Calculated properties

Calculations on intermetallic FePt₃ (P6₃/mmc) with r²SCAN yield a magnetic moment per atom of 1.24 μB/atom. Experiment gives FePt3 (disordered, Fm-3m) a saturation moment per atom of 1 μB (disordered by plastic deformation, 24.9 at.% Fe).

With r²SCAN, we obtain for intermetallic FeRu₆Ga₅ (Cmmm) a Fe 3d contribution to N(E_F) in states per eV per Fe atom of 0.42, a Ru 4d contribution to N(E_F) in states per eV per Ru atom of 1.36, a Ga 4s contribution to N(E_F) in states per eV per Ga atom of 0.012 and a Ga 4p contribution to N(E_F) in states per eV per Ga atom of 0.12.